First-principles data

At₂Br₅Cl (Cm) by PET-MAD-S 1.6+D3(BJ) (machine-learned potential) → energy of formation -0.39 eV/atom